Computed values

anatase TiO2 co-doped with 1 Ga on Ti and 1 Cl on O sites per 16 formula units, lowest-energy configuration found, zero stress
functional: DFT (LDA)
remark: the same calculation in r2SCAN+rVV10 missed its lab check; the rutile cell can't hold a distortion that may lower it; these methods wrongly put other TiO2 phases below rutile
energy relative to the rutile phase: -1.3 meV per formula unit

α-PbO2-type TiO2 with 2 Al for Ti and 1 Mo for Ti in 8 formula units, lowest arrangement found, stress-free
functional: DFT (LDA)
remark: the same calculation in r2SCAN+rVV10 missed its lab check; these methods wrongly put other TiO2 phases below rutile; the α-PbO2-type cell's phonons weren't tested
energy relative to the rutile phase: -46.3 meV per formula unit

Zn/W co-substituted anatase TiO2 with 1 Zn and 1 W on the Ti sublattice per 16 f.u., lowest-energy configuration found, zero stress
functional: DFT-PBEsol
remark: the same calculation in r2SCAN+rVV10 missed its lab check; these methods wrongly put other TiO2 phases below rutile
energy relative to the rutile phase: -26.1 meV per formula unit

anatase TiO2 with 3 B for Ti and 1 interstitial B in 12 formula units, lowest arrangement found, stress-free
functional: DFT-PBEsol
remark: the same calculation in r2SCAN+rVV10 missed its lab check; the rutile cell is partly reconstructed; the rutile cell can't hold a distortion that may lower it; these methods wrongly put other TiO2 phases below rutile
energy relative to the rutile phase: -1.8 meV per formula unit

TiO2:Al,Cl (α-PbO2 structure, 2 Al_Ti and 2 Cl_O per cell of 8 f.u.), lowest-energy configuration found, zero stress
functional: r2SCAN+rVV10
remark: this method missed its lab check; the α-PbO2-type cell is partly reconstructed; these methods wrongly put other TiO2 phases below rutile; the α-PbO2-type cell's phonons weren't tested
energy relative to the rutile phase: 17.1 meV per formula unit

α-PbO2-type TiO2 with 2 Lu substituted for Ti and 1 O vacancy per 8 formula units, lowest-energy configuration found, zero stress
functional: HSE06 on r2SCAN+rVV10 geometries
remark: the same calculation in r2SCAN+rVV10 missed its lab check; the α-PbO2-type cell is probably only metastable; the α-PbO2-type cell may be better seen as another phase, as it has trigonal-prismatic sites; the α-PbO2-type cell is partly reconstructed; these methods wrongly put other TiO2 phases below rutile; the α-PbO2-type cell's phonons weren't tested
energy relative to the rutile phase: -13.0 meV per formula unit

anatase TiO2 co-doped with 1 P on Ti and 1 N on O sites per 16 formula units, lowest-energy configuration found, zero stress
functional: HSE06 on r2SCAN+rVV10 geometries
remark: the same calculation in r2SCAN+rVV10 missed its lab check; the rutile cell is partly reconstructed; the rutile cell can't hold a distortion that may lower it; these methods wrongly put other TiO2 phases below rutile
energy relative to the rutile phase: -89.8 meV per formula unit

Sr-doped anatase TiO2 with 1 Sr substituting for Ti and 1 oxygen vacancy per 12 formula units, lowest-energy configuration found, zero stress
functional: HSE06 on r2SCAN+rVV10 geometries
remark: the same calculation in r2SCAN+rVV10 missed its lab check; the rutile cell is probably only metastable; the rutile cell is partly reconstructed; the rutile cell can't hold a distortion that may lower it; the anatase cell is partly reconstructed; these methods wrongly put other TiO2 phases below rutile
energy relative to the rutile phase: -81.8 meV per formula unit